Crystal; Symmetry; Functional; Result
CoAgCu2; P-6m2; GGA-PBEsol; total magnetic moment per atom 0.43 μB/atom
Al2Co; P-3m1; AM05; calculated energy gap 0.00 eV